Q: What does GGA-PBEsol give for the tin hafnium oxide Sn2HfO4 (P42/mbc, no. 135)?
A: The orientationally averaged effective hole mass (harmonic average) is 1.200 m₀, the G_VRH is 15.28 GPa, the aggregate Young's modulus Y (VRH) is 42.20 GPa, the elastic tensor component C11 is 63.88 GPa and the elastic tensor component C12 is 63.17 GPa.